At the SOGGA level, Ge<sub>2</sub>HfRu<sub>4</sub>Si<sub>2</sub>Zr<sub>2</sub> in Immm shows a formation energy of -0.80 eV/atom.